Calculated properties

When O vacancy decorated with 2 H atoms near the amorphous HfO₂/amorphous InGa₃Zn₂O₈ interface (2.0 Å from interface 1 on the amorphous HfO₂ side) is calculated with r2SCAN meta-GGA (remark: one site in one model; includes a wider rearrangement of the stack; a lower structure may be missing; the passivant doesn't stay bonded at the defect; not checked against measurements), the E_b (positive = bound) vs. 2 isolated interstitial H atoms 3.8 Å into a-HfO₂, E_F at the VBM of a-InGa₃Zn₂O₈ is -0.45 eV, the BE (positive if bound) vs. 2 separate interstitial H 3.8 Å into a-HfO₂, E_F at the a-InGa₃Zn₂O₈ gap centre is -0.45 eV and the energy gained by binding 2 separate interstitial H atoms from 3.8 Å into a-HfO₂ (positive if bound), E_F at the bottom of the a-InGa₃Zn₂O₈ conduction band is -0.45 eV.